First-principles data

## HfZr2SiN4 (space group Pmm2)
PBEsol results
E_form: -1.40 eV per atom